{"compound": "hexagonal B2Nb", "method": "r2SCAN", "average volume per atom [Å^3/atom]": 9.2}